We ran r2SCAN meta-GGA on a Zn atom (bonded to 5 O; 3.08 Å from the defect) at an O vacancy holding one H (charge +1; as H on metal; the missing O was bonded to 1 In, 1 Ga and 2 Zn; nearest metals Ga at 2.0 Å, Zn at 2.2 Å, Zn at 2.4 Å, In at 3.0 Å and Ga at 3.1 Å) in amorphous-phase InGaZnO$_{4}$ (remark: such values missed their lab check; a learned potential made the glass; the sign means little, as η is near 1) and found that its ⁶⁷Zn quadrupolar coupling constant C_Q is -14.3 MHz and its EFG asymmetry parameter η is 0.99.